TASK run on interstitial H near the interface of Al2O3 on In0.5Ga0.5As(110), 6.0 Å into the amorphous Al2O3 from interface 2, the lower (110) face of In0.5Ga0.5As against Al2O3, bonded to 1 O at charge +1, bonded to 2 Al at charge -1 (remark: one site in one model; shallow levels aren't counted; includes a wider rearrangement of the stack; its depth differs with its charge) finished: stable charge state q at EF = EV (In0.5Ga0.5As) = 1 e, stable charge state at the CBM of In0.5Ga0.5As = -1 e